First-principles data

RPBE//rev-vdW-DF2 gives the reaction CH3CH2OH* → CH3CHOH* + H* on Ru(0001) precovered with 1.9 (EtCp) per nm² (1.59 nm² cell) (remark: the reactant is unbound in this method, so this means little) an activation energy from the adsorbed reactant of 1.18 eV. r2SCAN+rVV10 gives polar orthorhombic (Pca21) ZrO2 with In on 12.5% of the cation sites and Ta on 12.5% of the cation sites (cell and ions relaxed to zero stress, single Zr24In4Ta4O64 SQS cell) (remark: not checked against measurements) a unit-cell dimension a of 5.267 angstrom, a cell parameter b of 5.041 angstrom and a unit-cell edge c of 5.077 angstrom. r2SCAN + transition-state theory predicts that V_O in a-In-Ga-O (In:Ga = 3:1) (sample #2, 180 atoms) (remark: a learned potential made the glass; not checked against measurements) has an E_a of defect diffusion in charge state +2, 100–400 °C of 1.48 eV and a lg(D_0 / cm² s⁻¹), charge state +2, Arrhenius fit over 100–400 °C of -1.5. rev-vdW-DF2 on r2SCAN+rVV10 geometries predicts that the reaction Si-O + HCl → Si-Cl + H-O of one molecule with one Si-O bond in non-crystalline SiO2 (one bond selected for low E_TS, r = 1.62 Å, CN(attacked Si) = 4 O, CN(leaving O) = 2 Si, θ(Si–O–Si) = 128°) (remark: barely checked against measurements; a learned potential made the glass; probably about 0.2 eV too low, to judge by coupled cluster on molecules; the highest of 2 saddles; a higher saddle may lie on the way) has a barrier height ΔE‡ relative to the infinitely separated molecule and glass of 0.58 eV and a ΔE‡ relative to the molecule's lowest minimum beside the bond of 0.85 eV.